Crystal & Symmetry & Functional & Theoretical band gap [eV] \\
\hline
Sr2Eu(AsO4)2 & R-3m & hybrid DFT (HSE06) & 2.1 \\
monoclinic YInSn$_{2}$Br$_{8}$ & P2/m & r2SCAN+rVV10 & 2.0 \\